Calculated properties

Task: estimate the r2SCAN result for a sheet of Ga6Se5S (remark: doubtful).
Answer: E_vac − E_CBM 3.61 eV

Q: What does r2SCAN+rVV10 give for the (100) surface of KLiS in P4/nmm (17.1 Å film)?
A: The E_vac − E_CBM is 1.30 eV.

Task: estimate the r2SCAN+D4 result for the monoclinic Ga2InAs2Sb(010) surface in Cm (10.5 Å thick film).
Answer: E_vac − E_CBM 3.98 eV

Q: What does PBEsol give for the orthorhombic Sc2S2Se(100) surface in Immm (3.7 Å thick film)?
A: The E_vac − E_CBM is 4.31 eV.

Q: What does LAK give for the orthorhombic Ag2SiS3(100) surface in Cmc21 (11.4 Å thick film)?
A: The E_vac − E_CBM is 3.51 eV.

Q: What does r2SCAN give for the tetragonal MgBaAsF(100) surface in P4/nmm (6.5 Å thick film)?
A: The E_vac − E_CBM is 2.42 eV.

Q: What does HSE06 give for the trigonal RhKTe2(10-10) surface in P-3m1 (17.7 Å thick film)?
A: The E_vac − E_CBM is 3.48 eV.

Q: What does SG4 give for the orthorhombic Hg2CdS2Se(010) surface in Cmc21 (10.9 Å thick film)?
A: The E_vac − E_CBM is 4.70 eV.

Q: What does r2SCAN+D3(BJ)+SOC give for the orthorhombic CaCsBr3(100) surface in Cmcm (8.6 Å thick film)?
A: The E_vac − E_CBM is 1.93 eV.

Task: estimate the PBEsol result for the (110) surface of NaGaO2 in I-42d (7.3 Å film).
Answer: E_vac − E_CBM 3.32 eV

Task: estimate the r2SCAN+D3(BJ)-ATM result for the tetragonal In2BaTe4(100) surface in I422 (16.9 Å thick film).
Answer: E_vac − E_CBM 4.20 eV

Task: estimate the HSE06 result for the rhombohedral BiSrO3(11-20) surface in R-3 (12.2 Å thick film).
Answer: E_vac − E_CBM 3.41 eV

Task: estimate the LDA result for the alpha-Mg2C3(001) surface (5.6 Å thick film).
Answer: E_vac − E_CBM 2.98 eV

Task: estimate the HISS result for a (010)-oriented surface of bowieite (Rh2S3) (8.9 Å thick film).
Answer: E_vac − E_CBM 5.48 eV

Q: What does PBEsol give for the monoclinic GaIn4P2As3(100) surface in C2 (9.3 Å thick film)?
A: The E_vac − E_CBM is 3.82 eV.

Q: What does HISS+SOC give for the monoclinic AlGaNSb(010) surface in Cc (3.7 Å thick film)?
A: The E_vac − E_CBM is 3.43 eV.

Task: estimate the r2SCAN result for the (001) surface of GaVO4 in C2/m (18.6 Å film).
Answer: E_vac − E_CBM 4.83 eV

Q: What does HSE06 give for the trigonal Cd2KRbAs2(11-20) surface in P-3m1 (11.3 Å thick film)?
A: The E_vac − E_CBM is 3.11 eV.

Task: estimate the PBEsol+D3(BJ) result for the orthorhombic MgCaS2(001) surface in Cmcm (16.4 Å thick film).
Answer: E_vac − E_CBM 2.11 eV

Task: estimate the PBEsol result for the monoclinic CaLi2Br4(110) surface in C2/m (8.1 Å thick film).
Answer: E_vac − E_CBM 2.57 eV

Q: What does HSE06 give for the orthorhombic Zn2MnN3(100) surface in Cmc21 (9.4 Å thick film) (remark: not the ground state; doubtful: this k-mesh is coarse for a metal)?
A: The E_vac − E_CBM is 4.19 eV.

Task: estimate the HSE06 result for the monoclinic Hg2MgTe3(010) surface in Cc (13.7 Å thick film).
Answer: E_vac − E_CBM 4.04 eV

Task: estimate the HSE06 result for the trigonal BeSrAsH(11-20) surface in P3m1 (7.9 Å thick film).
Answer: E_vac − E_CBM 2.51 eV

Q: What does r2SCAN+rVV10 give for the cubic FeFr3F6(110) surface in Fm-3m (6.8 Å thick film)?
A: The E_vac − E_CBM is 2.60 eV.

Q: What does SG4 give for the orthorhombic Bi2Co2TaSc(110) surface in Pmn21 (7.7 Å thick film)?
A: The E_vac − E_CBM is 3.61 eV.

Task: estimate the r2SCAN result for the orthorhombic CdSiN2(010) surface in Pna21 (10.0 Å thick film).
Answer: E_vac − E_CBM 3.95 eV

Q: What does rVV10 give for a two-dimensional (2D) nanosheet of monoclinic Sn2Ti2ZrS10 in C2/m (N = 2 layers)?
A: The E_vac − E_CBM is 6.07 eV.

Q: What does PBEsol give for the monoclinic Zn3MgS4(010) surface in Cm (7.7 Å thick film)?
A: The E_vac − E_CBM is 3.45 eV.

Task: estimate the HSE06 result for the tetragonal In2AgPSe2(100) surface in I-4m2 (4.2 Å thick film).
Answer: E_vac − E_CBM 3.90 eV

Q: What does r2SCAN give for the hexagonal BiCuYb(10-10) surface in P63mc (4.0 Å thick film)?
A: The E_vac − E_CBM is 3.42 eV.

Task: estimate the HSE06 result for the tetragonal Zn2CdSTe2(100) surface in I-4m2 (6.3 Å thick film).
Answer: E_vac − E_CBM 3.67 eV

Q: What does HSE06 give for the (001) surface of KNaZnO2 in C2/c (4.4 Å film)?
A: The E_vac − E_CBM is 1.50 eV.